Calculated properties

diffusion of B_i along the (011) twin interface in NiSi (MnP type)
functional: DFT-PBEsol
remark: not checked against measurements
activation energy for migration along [100]: 1.02 eV
activation energy for migration along [011̄]: 0.50 eV
lowest activation energy for migration along the boundary minus that in the bulk: -0.49 eV
migration barrier in the easiest direction minus the bulk's, plus the segregation energy: -0.86 eV